First-principles data

We ran r²SCAN+rVV10 on the band of the antisymmetric Ru-C stretch of CH bonded to two C and Ru (mixed with the skeletal bend at CH bonded to two C and Ru; one mode per cell) at the reacting site before the step O-Ru(C5H5)* + H2O → O-Ru(OH)* + CpH (earlier: RuCp2 binds at O-H and loses Cp as CpH) on alpha-cristobalite SiO2 (101) surface carrying 4.9 × 10¹⁴ single silanols/cm² (1.6 nm² cell) (remark: not checked against measurements) and found that its integrated IR absorption intensity per cell, polarised along the surface normal is 2.0 km/mol.